DFT results

With r2SCAN, we obtain for ordered Sn0.5Ge0.5Pb3 [Amm2, #38] (remark: doubtful: it includes the strain energy of another functional's geometry) a ΔEf of 0.13 eV per atom. Calculations on Cd3SeTe2 [C2/m, #12] with PBEsol yield a ΔEf of -0.31 eV per atom.